crystal, space group, functional, result
K2Cd2F2Br3Cl, "Pm, no. 6", SevenNet-0+D3(BJ) (machine-learned potential), polycrystalline shear modulus in the Voigt-Reuss-Hill approximation 4.19 GPa; Young's modulus E in the Hill approximation 11.62 GPa; maximum zone-centre phonon frequency ω_max of the modelled cell 347.1 1/cm; polycrystalline Poisson's ratio ν (Hill average) 0.386; aggregate compressional wave velocity VP 2.480 km s⁻¹; isotropic aggregate VS 1.070 km s⁻¹
BaZnS2, "P4_2/m, no. 84", DFT (PBEsol), polycrystalline shear modulus in the Voigt-Reuss-Hill approximation 15.51 GPa; Young's modulus E in the Hill approximation 39.84 GPa; C11 48.04 GPa; C12 13.39 GPa; C13 23.71 GPa; C33 69.09 GPa
AgCuAl2S4, I-42m, PET-MAD-S 1.6+D3(BJ) (machine-learned potential), polycrystalline shear modulus in the Voigt-Reuss-Hill approximation 25.76 GPa; Young's modulus E in the Hill approximation 69.68 GPa; C11 98.41 GPa; C12 70.16 GPa; C13 66.90 GPa; C33 104.5 GPa
FeCoPd2Ni5, "Cm, no. 8", PET-OMat-S (machine-learned potential), "polycrystalline shear modulus in the Voigt-Reuss-Hill approximation 77.91 GPa; Young's modulus E in the Hill approximation 203.0 GPa; maximum zone-centre phonon frequency ω_max of the modelled cell 256.3 1/cm; E_mix (ref. Co2Pd2Ni5 and Fe2Pd2Ni5, both C2/m) -2.910 meV atom⁻¹; polycrystalline Poisson's ratio ν (Hill average) 0.303; aggregate compressional wave velocity VP 5.369 km s⁻¹"
V2W6Sn, "Immm, no. 71", PET-OMAD-S (machine-learned potential), "polycrystalline shear modulus in the Voigt-Reuss-Hill approximation 92.31 GPa; Young's modulus E in the Hill approximation 245.6 GPa; maximum zone-centre phonon frequency ω_max of the modelled cell 278.9 1/cm; E_mix (ref. V8Sn and W8Sn, both I4/mmm) -18.99 meV atom⁻¹; polycrystalline Poisson's ratio ν (Hill average) 0.331; aggregate compressional wave velocity VP 4.825 km s⁻¹"
ordered Cd0.5Zn0.5GeAs2, "I-4, no. 82", DFT (PBEsol), polycrystalline shear modulus in the Voigt-Reuss-Hill approximation 33.25 GPa; Young's modulus E in the Hill approximation 85.01 GPa; C11 94.94 GPa; C12 48.48 GPa; C13 49.52 GPa; C33 90.89 GPa
chalcopyrite ZnGeAs2, "I-42d, no. 122", DFT (PBEsol), polycrystalline shear modulus in the Voigt-Reuss-Hill approximation 39.95 GPa; Young's modulus E in the Hill approximation 100.3 GPa; C11 104.7 GPa; C12 50.22 GPa; C13 50.40 GPa; C33 104.5 GPa
Zn4SnPbGe2As8, "C2, no. 5", PET-MAD-S 1.6+D3(BJ) (machine-learned potential), "polycrystalline shear modulus in the Voigt-Reuss-Hill approximation 34.76 GPa; Young's modulus E in the Hill approximation 88.06 GPa; maximum zone-centre phonon frequency ω_max of the modelled cell 260.5 1/cm; E_mix (ref. Zn2SnGeAs4 and Zn2PbGeAs4, both I-4) 0.906 meV atom⁻¹; polycrystalline Poisson's ratio ν (Hill average) 0.267; aggregate compressional wave velocity VP 4.337 km s⁻¹"
RhCu5, R32, MACE-MPA-0 (machine-learned potential), polycrystalline shear modulus in the Voigt-Reuss-Hill approximation 49.86 GPa; Young's modulus E in the Hill approximation 134.7 GPa; C11 229.4 GPa; C12 135.2 GPa; C13 92.80 GPa; C33 249.2 GPa
Ti4AgZn, "P4/mmm, no. 123", PET-OMat-S (machine-learned potential), polycrystalline shear modulus in the Voigt-Reuss-Hill approximation 48.95 GPa; Young's modulus E in the Hill approximation 127.0 GPa; C11 167.5 GPa; C12 49.33 GPa; C13 91.72 GPa; C33 140.8 GPa
In3GaTeSe3, Pm, PET-OMat-S+D3(BJ) (machine-learned potential), polycrystalline shear modulus in the Voigt-Reuss-Hill approximation 14.99 GPa; Young's modulus E in the Hill approximation 38.00 GPa; polycrystalline Poisson's ratio ν (Hill average) 0.268
Hf2ZrNbN4, R-3m, PET-OMat-S (machine-learned potential), polycrystalline shear modulus in the Voigt-Reuss-Hill approximation 131.9 GPa; Young's modulus E in the Hill approximation 336.9 GPa; C11 423.1 GPa; C12 159.1 GPa; C13 185.3 GPa; C33 364.0 GPa